Calculated properties

HSE06 run on Y2AtCl2 [C2/m] finished: computed band gap = 1.12 eV
HSE06 run on Rb8As2Te [Immm] finished: computed band gap = 0.84 eV
r2SCAN run on Mo2YGe2C [P4/mmm] finished: unscreened plasma energy of free electrons = 3.87 eV, least unscreened plasma energy over polarisations = 3.76 eV, lowest plasmon = 18.45 eV, sunlight absorbed by an opaque piece = 46 %, daylight through a 10 nm film = 24 %, width of hyperbolic range = 0.00 eV
r2SCAN+rVV10 run on Sn3Y8Te4Se [R-3m] finished: elastic constant (C11) = 112 GPa, elastic constant (C12) = 32.1 GPa, elastic constant (C13) = 44.6 GPa, elastic constant (C33) = 97.4 GPa, elastic constant (C44) = 53.5 GPa, elastic constant (C14) = -19.3 GPa
HSE06 run on TaNaSb2O8 [Cmmm] finished: computed band gap = 3.44 eV
r2SCAN+rVV10 run on K4HCl2F [P2/m] finished: electrons per atom (filled shells, K 3p) = 6.0, band centre from the valence band top (filled shells, K 3p) = -12.54 eV, electrons per atom (filled shells, H 1s) = 1.6, band centre from the valence band top (filled shells, H 1s) = -0.17 eV, electrons per atom (filled shells, Cl 3p) = 5.8, band centre from the valence band top (filled shells, Cl 3p) = -2.14 eV
r2SCAN run on IrMg3Ca [P21/m] finished: mean Bader charge (Ca) = 1.33 e, mean Bader charge (Mg) = 0.79 e, mean Bader charge (Ir) = -3.69 e
r2SCAN run on PtRhSnO6 [P42nm] finished: electrons per atom (filled shells, Pt 5d) = 7.5, band centre from the valence band top (filled shells, Pt 5d) = -4.27 eV, electrons per atom (filled shells, Rh 4d) = 7.0, band centre from the valence band top (filled shells, Rh 4d) = -3.27 eV, electrons per atom (filled shells, Sn 5s) = 0.6, band centre from the valence band top (filled shells, Sn 5s) = -7.56 eV
r2SCAN run on sodium silicide (NaSi) [C2/c] finished: electron mass (at 8° from [10−1]) = 0.34 m_e, electron mass (along b) = 0.50 m_e, electron mass (at 14° from [101]) = 0.55 m_e
HSE06 run on Cu2SrO3 [Cmmm] finished: sizes of the largest moments within atomic spheres (Cu) = 0.67 μB
r2SCAN run on In6ScY5 [Immm] finished: electrons per atom (filled shells, Y 4d) = 2.2, band centre from the Fermi level (filled shells, Y 4d) = -2.07 eV, electrons per atom (filled shells, Sc 3d) = 1.8, band centre from the Fermi level (filled shells, Sc 3d) = -1.56 eV, electrons per atom (filled shells, In 5s) = 1.2, band centre from the Fermi level (filled shells, In 5s) = -5.99 eV
r2SCAN run on Ni2AgSe3 [P-3m1] finished: elastic constant (C11) = 124 GPa, elastic constant (C12) = 42.1 GPa, elastic constant (C13) = 47.8 GPa, elastic constant (C33) = 74.8 GPa, elastic constant (C44) = 15.4 GPa, elastic constant (C14) = 8.3 GPa